Calculations on C11H7AuIN (space group P-1) with r2SCAN+rVV10 yield an electrons per atom (filled shells, N 2p) of 2.9, a band centre from the valence band top (filled shells, N 2p) of -5.19 eV, an electrons per atom (filled shells, H 1s) of 0.7, a band centre from the valence band top (filled shells, H 1s) of -5.86 eV, an electrons per atom (filled shells, Au 5d) of 9.6 and a band centre from the valence band top (filled shells, Au 5d) of -2.80 eV.
Calculations on palladium tin telluride (PdSnTe₄) (space group P2/m) with r2SCAN+rVV10 yield an electrons per atom (filled shells, Pd 4d) of 9.1, a band centre from the Fermi level (filled shells, Pd 4d) of -3.74 eV, an electrons per atom (filled shells, Sn 5s) of 1.5, a band centre from the Fermi level (filled shells, Sn 5s) of -7.44 eV, an electrons per atom (filled shells, Sn 5p) of 2.3 and an electrons per atom (filled shells, Te 5s) of 1.9.
With r2SCAN+rVV10, we obtain for rubidium potassium cadmium chloride (RbK₂CdCl₅) (space group Immm) an electrons per atom (filled shells, Cl 3p) of 5.8 and a band centre from the valence band top (filled shells, Cl 3p) of -1.16 eV.
Calculations on NiIrVS4 (space group Imma) with r²SCAN yield an electrons per atom (filled shells, Ni 3d) of 8.6, a band centre from the Fermi level (filled shells, Ni 3d) of -2.11 eV, an electrons per atom (filled shells, Ir 5d) of 7.5, a band centre from the Fermi level (filled shells, Ir 5d) of -3.10 eV, an electrons per atom (filled shells, V 3d) of 3.7 and a band centre from the Fermi level (filled shells, V 3d) of -2.04 eV.
With r²SCAN, we obtain for Sn₂InPt₂PdCe₃ (space group Amm2) an electrons per atom (filled shells, Sn 5s) of 1.3, a band centre from the Fermi level (filled shells, Sn 5s) of -7.61 eV, an electrons per atom (filled shells, Sn 5p) of 2.7 and a band centre from the Fermi level (filled shells, Sn 5p) of -2.73 eV.
With r2SCAN+rVV10, we obtain for potassium mercury zinc bromide (K₂HgZn₂Br₆) (space group P1̄) an electrons per atom (filled shells, K 3p) of 6.0, a band centre from the valence band top (filled shells, K 3p) of -12.82 eV, an electrons per atom (filled shells, Hg 5d) of 10, a band centre from the valence band top (filled shells, Hg 5d) of -4.38 eV, an electrons per atom (filled shells, Zn 3d) of 10 and a band centre from the valence band top (filled shells, Zn 3d) of -6.21 eV.
With r2SCAN+rVV10, we obtain for rubidium lead uranium selenide (Rb₃Pb₂USe₆) (space group C2/m) an electrons per atom (filled shells, U 5f) of 2.8, a band centre from the valence band top (filled shells, U 5f) of -0.67 eV, an electrons per atom (filled shells, Se 4p) of 4.7 and a band centre from the valence band top (filled shells, Se 4p) of -1.60 eV.
Calculations on Hf6CoSb2 (space group P-62m) with r²SCAN yield an electrons per atom (filled shells, Hf 5d) of 3.1, a band centre from the Fermi level (filled shells, Hf 5d) of -1.96 eV, an electrons per atom (filled shells, Co 3d) of 7.8, a band centre from the Fermi level (filled shells, Co 3d) of -2.01 eV, an electrons per atom (filled shells, Sb 5s) of 1.4 and a band centre from the Fermi level (filled shells, Sb 5s) of -10.58 eV.
With r2SCAN+rVV10, we obtain for thallium mercury tin bromide (TlHgSnBr₅) (space group C2/c) an electrons per atom (filled shells, Tl 6s) of 2.0, a band centre from the valence band top (filled shells, Tl 6s) of -4.16 eV, an electrons per atom (filled shells, Tl 6p) of 0.8, an electrons per atom (filled shells, Hg 5d) of 10, a band centre from the valence band top (filled shells, Hg 5d) of -6.58 eV and an electrons per atom (filled shells, Sn 5s) of 2.0.
With r²SCAN, we obtain for intermetallic Hf₂Ru₃Ga₂ (space group C2/m) an electrons per atom (filled shells, Ga 4p) of 2.2 and a band centre from the Fermi level (filled shells, Ga 4p) of -3.52 eV.
Calculations on Zr₆Ge₂Si (space group P6̄2m) with r²SCAN yield an electrons per atom (filled shells, Si 3p) of 3.0 and a band centre from the Fermi level (filled shells, Si 3p) of -2.73 eV.
With r²SCAN, we obtain for intermetallic CaAg₄In₈ (space group I4/mmm) an electrons per atom (filled shells, Ag 4d) of 9.8, a band centre from the Fermi level (filled shells, Ag 4d) of -5.49 eV, an electrons per atom (filled shells, In 5s) of 1.2, a band centre from the Fermi level (filled shells, In 5s) of -5.49 eV, an electrons per atom (filled shells, In 5p) of 2.2 and a band centre from the Fermi level (filled shells, In 5p) of -3.52 eV.
With r²SCAN, we obtain for intermetallic Sc₃Zr₃Al₂ (space group Pmmm) an electrons per atom (filled shells, Sc 3d) of 1.8, a band centre from the Fermi level (filled shells, Sc 3d) of -1.25 eV, an electrons per atom (filled shells, Zr 4d) of 3.2, a band centre from the Fermi level (filled shells, Zr 4d) of -1.33 eV, an electrons per atom (filled shells, Al 3p) of 2.6 and a band centre from the Fermi level (filled shells, Al 3p) of -2.05 eV.
With r²SCAN, we obtain for lanthanum telluride (La₇Te) (space group Cmcm) an electrons per atom (filled shells, Te 5p) of 4.2 and a band centre from the Fermi level (filled shells, Te 5p) of -4.01 eV.
With r²SCAN, we obtain for intermetallic Ca₂Pd₅Al₂Sn (space group P4/mbm) an electrons per atom (filled shells, Pd 4d) of 9.5, a band centre from the Fermi level (filled shells, Pd 4d) of -3.50 eV, an electrons per atom (filled shells, Al 3p) of 2.3, a band centre from the Fermi level (filled shells, Al 3p) of -3.37 eV, an electrons per atom (filled shells, Sn 5s) of 1.5 and a band centre from the Fermi level (filled shells, Sn 5s) of -7.71 eV.
With r²SCAN, we obtain for intermetallic Ta₂NbMn₉ (space group P1) an electrons per atom (filled shells, Ta 5d) of 4.2, a band centre from the Fermi level (filled shells, Ta 5d) of -2.27 eV, an electrons per atom (filled shells, Nb 4d) of 4.5, a band centre from the Fermi level (filled shells, Nb 4d) of -2.14 eV, an electrons per atom (filled shells, Mn 3d) of 5.7 and a band centre from the Fermi level (filled shells, Mn 3d) of -2.78 eV.
With r2SCAN+rVV10, we obtain for La5Se7 (space group C2/m) an electrons per atom (filled shells, La 5d) of 1.8, an electrons per atom (filled shells, La 4f) of 0.2, a band centre from the Fermi level (filled shells, La 4f) of -3.04 eV, an electrons per atom (filled shells, Se 4p) of 4.6 and a band centre from the Fermi level (filled shells, Se 4p) of -3.65 eV.
With r²SCAN, we obtain for intermetallic SrLaAg₂ (space group Amm2) an electrons per atom (filled shells, La 5d) of 2.4, a band centre from the Fermi level (filled shells, La 5d) of -1.49 eV, an electrons per atom (filled shells, La 4f) of 0.1, a band centre from the Fermi level (filled shells, La 4f) of -1.72 eV, an electrons per atom (filled shells, Ag 4d) of 9.8 and a band centre from the Fermi level (filled shells, Ag 4d) of -5.12 eV.
With r²SCAN, we obtain for intermetallic YSc₂Al (space group P4/mmm) an electrons per atom (filled shells, Y 4d) of 2.4, a band centre from the Fermi level (filled shells, Y 4d) of -1.40 eV, an electrons per atom (filled shells, Sc 3d) of 1.8, a band centre from the Fermi level (filled shells, Sc 3d) of -1.09 eV, an electrons per atom (filled shells, Al 3p) of 2.7 and a band centre from the Fermi level (filled shells, Al 3p) of -1.78 eV.
Calculations on intermetallic Co₅Ni (space group Cmmm) with r²SCAN yield an electrons per atom (filled shells, Co 3d) of 7.7, a band centre from the Fermi level (filled shells, Co 3d) of -3.02 eV, an electrons per atom (filled shells, Ni 3d) of 8.8 and a band centre from the Fermi level (filled shells, Ni 3d) of -2.47 eV.
With r²SCAN, we obtain for La6Rh3Pd (space group P21/m) an electrons per atom (filled shells, Pd 4d) of 9.3 and a band centre from the Fermi level (filled shells, Pd 4d) of -3.26 eV.
Calculations on CsTl2ZnBr5 (space group I4/mcm) with r2SCAN+rVV10 yield an electrons per atom (filled shells, Cs 5p) of 6.0, a band centre from the valence band top (filled shells, Cs 5p) of -6.80 eV, an electrons per atom (filled shells, Tl 6s) of 1.9, a band centre from the valence band top (filled shells, Tl 6s) of -3.45 eV, an electrons per atom (filled shells, Tl 6p) of 0.8 and an electrons per atom (filled shells, Zn 3d) of 10.
Calculations on GaNbO₄ (gallium niobate) (space group I4̄) with r2SCAN+rVV10 yield an electrons per atom (filled shells, O 2p) of 4.9 and a band centre from the valence band top (filled shells, O 2p) of -1.47 eV.
With r²SCAN, we obtain for intermetallic Pd₂AgSn₈ (space group C2/m) an electrons per atom (filled shells, Pd 4d) of 9.3, a band centre from the Fermi level (filled shells, Pd 4d) of -3.56 eV, an electrons per atom (filled shells, Ag 4d) of 9.8, a band centre from the Fermi level (filled shells, Ag 4d) of -4.91 eV, an electrons per atom (filled shells, Sn 5s) of 1.6 and a band centre from the Fermi level (filled shells, Sn 5s) of -6.90 eV.